{"formula": "SnAl2GeP4", "sg": "Fmm2", "xc": "WC", "remark": "doubtful: it includes the strain energy of another functional's geometry", "formation energy [eV/atom]": -0.19}
{"formula": "LaFeN2", "sg": "P3121", "xc": "rSCAN", "density of states within about 0.4 eV of the Fermi level [states/eV per atom]": 0.560, "spin polarisation near the Fermi level [%]": -25.42, "largest spin moment on one atom [μB]": 2.449}
{"formula": "MgCd5Te6", "sg": "C222", "xc": "PET-OMAD-S (machine-learned potential)", "volume [Å³/atom]": 34.1}
{"formula": "BaAu2HfSe4", "sg": "I222", "case": "keeping the BaAg2HfSe4 lattice", "xc": "HSE06", "computed smallest direct gap [eV]": 1.771}
{"formula": "Mg4SSeTe2", "sg": "P-4m2", "xc": "PBEsol", "bulk modulus [GPa]": 43}
{"formula": "Y2CuAgSe4", "sg": "Pm", "case": "(001) biaxial strain, ε∥ = +2.4%, ε⊥ = 0", "xc": "r²SCAN", "hole mass (harmonic mean over directions) [m_e]": 0.596, "energy relative to the unstrained cell [meV/atom]": 11.65, "mean in-plane stress, positive in tension [GPa]": 3.056}
{"formula": "ZrPt2Se6", "sg": "C2/m", "case": "under biaxial strain of +1.2% in the (001) plane", "xc": "PBEsol0", "computed smallest direct gap [eV]": 1.806}
{"formula": "Zr2TaNbGe2", "sg": "Immm", "xc": "PBEsol", "volume [Å³/atom]": 18.2}
{"formula": "CrPt4", "sg": "P-1", "case": "under biaxial strain of -2.4% in the (100) plane", "xc": "PBEsol+DMFT", "largest lasting moment of a d shell in the paramagnet [μB]": 2.458, "largest instantaneous moment of a d shell [μB]": 3.056}
{"formula": "Ag3Ga2FeSeS5", "sg": "P1", "xc": "PBEsol", "magnetic moment [μB/atom]": 0.38}
{"formula": "Ga2AlN3", "sg": "Cm", "case": "Cm order with 50% unlike pairs", "xc": "r²SCAN", "density [g/cm³]": 5.207, "mean distance to the nearest neighbour [Å]": 1.912, "lattice constant a [Å]": 11.63, "lattice constant b [Å]": 3.160, "lattice constant c [Å]": 7.496, "β of the conventional cell [°]": 105.1}
{"formula": "MgZn2F6", "sg": "P-31m", "xc": "PBEsol", "elastic constant C33 [GPa]": 116.8, "elastic constant C44 [GPa]": 54.69, "Poisson's ratio (Hill average)": 0.318, "longitudinal speed of sound in a polycrystal [km/s]": 5.931, "transverse speed of sound in a polycrystal [km/s]": 3.062, "elastic Debye temperature [K]": 456.5}
{"formula": "SbP", "sg": "C2/m", "case": "at 1 GPa", "xc": "PBEsol", "density of states within about 0.2 eV of the Fermi level [states/eV per atom]": 0.244, "mean Fermi velocity [10⁵ m/s]": 9.200}
{"formula": "Ca3V2O8", "sg": "C2/m", "case": "-2.25% uniaxial strain along [010], other dimensions held", "xc": "r²SCAN", "remark": "doubtful", "hole mass (harmonic mean over directions) [m_e]": 2.567}
{"formula": "Ag7Al", "sg": "Fmmm", "case": "+1.5% shear strain between [010] and [100]", "xc": "SG4", "density of states within about 0.2 eV of the Fermi level [states/eV per atom]": 0.288}
{"formula": "Mg6Te5Se", "sg": "C2/m", "case": "under uniaxial strain of -3.6% in the [010] direction", "xc": "TPSSh", "computed band gap [eV]": 1.02}
{"formula": "Nb4Ta3Mo2", "sg": "P-3m1", "case": "at 2 GPa", "xc": "HSE06", "remark": "doubtful", "density of states within about 0.2 eV of the Fermi level [states/eV per atom]": 0.852}
{"formula": "Cd5SSeTe3", "sg": "Cm", "case": "under biaxial strain of +4.5% in the (001) plane", "xc": "PET-OMat-S (machine-learned potential)", "energy relative to the unstrained cell [meV/atom]": 16.23, "mean in-plane stress, positive in tension [GPa]": 1.756}
{"formula": "Li2AgAsI6", "sg": "R-3", "case": "at 2 GPa", "xc": "r²SCAN", "computed band gap [eV]": 1.99}
{"formula": "Ga2InAs2Sb", "sg": "P3m1", "xc": "WC", "computed band gap [eV]": 0.00}
{"formula": "LiLa2O3H", "sg": "Immm", "xc": "MS-PBEl", "hole mass (harmonic mean over directions) [m_e]": 0.975}
{"formula": "MgAl2SnO6", "sg": "P-3m1", "xc": "rigid-ion Morse (force field)", "remark": "doubtful: it relaxed to a cell whose proportions differ from the given one's by over 8%", "bulk modulus [GPa]": 149}
{"formula": "PtAg3", "sg": "P63/mmc", "case": "started as Cmcm", "xc": "r2SCAN+SOC", "volume [Å³/atom]": 18.2}
{"formula": "carbon ditelluride", "sg": "Cmce", "case": "at 3 GPa", "xc": "r2SCAN+D3(BJ)", "lattice constant a [Å]": 6.164, "lattice constant b [Å]": 5.885, "lattice constant c [Å]": 8.835, "density [g/cm³]": 5.537, "mean distance to the nearest neighbour [Å]": 1.913, "mean distance from the Te site to its first shell of neighbours [Å]": 1.913}